First-principles data

monoclinic In3Ga3SSe5 [Cm, no. 8]; r2SCAN+D3(BJ); lowest ω_opt(Γ) (< 0 if imaginary): 46.66 cm^-1
tetragonal Mg2PtAg [P4/mmm, no. 123]; SevenNet-l3i5 (machine-learned potential); ΔE_f: -0.56 eV/atom
tetragonal CaVMnP2 [I-4m2, no. 119]; PBEsol; transverse sound velocity v_t of the polycrystalline aggregate: 3.162 km s⁻¹; θ_D^el: 421.3 K
monoclinic RbNaMgO2 [C2/c, no. 15], (001)-plane biaxial strain: +1.5%; r2SCAN+D3(BJ); energy relative to the unstrained structure: 2.313 meV atom⁻¹; avg. in-plane stress (+ = tension): 1.564 GPa